Calculated properties

Formula & Symmetry & Case & Method & Remark & Result \\
\hline
Nb2Se9 & P-1 & Se vacancy, site 2i at 0.23 0.43 0.09 & DD-RSH-CAM & further charges may be stable; From another starting structure this defect rearranged the whole cell, so a lower form exists, its energies are upper limits, and its levels may be wrong & trap level E$_t$ − E$_v$ (2+/+) 0.04 eV; trap depth E$_c$ − E$_t$ (2+/+) 1.61 eV; trap level E$_t$ − E$_v$ (+/0) 0.53 eV; trap depth E$_c$ − E$_t$ (+/0) 1.12 eV; trap level E$_t$ − E$_v$ (0/2−) 1.32 eV; trap depth E$_c$ − E$_t$ (0/2−) 0.33 eV \\
ZnCdTe$_2$ & I$\bar{4}$2d & Cd$_{i}$ & DFT-HSE06 & further charges may be stable & trap level E$_t$ − E$_v$ (2+/+) 1.24 eV; trap depth E$_c$ − E$_t$ (2+/+) 0.63 eV; trap level E$_t$ − E$_v$ (+/0) 1.54 eV; trap depth E$_c$ − E$_t$ (+/0) 0.34 eV \\
GaCuLa$_2$Se$_5$ & Cmc2$_1$ & Mg$_{Cu}$ & DFT-HSE06 & further charges may be stable & trap level E$_t$ − E$_v$ (+/0) 1.39 eV; trap depth E$_c$ − E$_t$ (+/0) 0.01 eV \\
diamond-cubic Ge & Fd-3m & C on Ge's site next to a vacancy of Ge & DFT-HSE06 & at or just beyond a band edge in HSE06 & trap level E$_t$ − E$_v$ (3−/4−) 0.76 eV; trap depth E$_c$ − E$_t$ (3−/4−) -0.01 eV \\
Ruddlesden-Popper SnBa$_2$O$_4$ & - & N$_{O}$, crystallographic site 4c, frac. coords. [0, 0.5, 0] & r2SCAN with HSE06 band edges & - & trap level E$_t$ − E$_v$ (+/0) 1.08 eV; trap depth E$_c$ − E$_t$ (+/0) 3.29 eV; trap level E$_t$ − E$_v$ (0/−) 2.30 eV; trap depth E$_c$ − E$_t$ (0/−) 2.07 eV \\
Sr2RhSbO6 & P21/c & Rh on Sr's site & DFT-HSE06 & - & trap level E$_t$ − E$_v$ (+/0) 1.18 eV; trap depth E$_c$ − E$_t$ (+/0) 0.85 eV \\
BiMgVO5 & P21/c & Pm on Bi's site & r2SCAN with HSE06 band edges & further charges may be stable; 4f levels left out & trap level E$_t$ − E$_v$ (+/0) 0.70 eV; trap depth E$_c$ − E$_t$ (+/0) 3.70 eV \\
calcite-type InBO$_3$ & - & C$_{O}$ & DFT-HSE06 & further charges may be stable & trap level E$_t$ − E$_v$ (0/−) 3.29 eV; trap depth E$_c$ − E$_t$ (0/−) 1.41 eV \\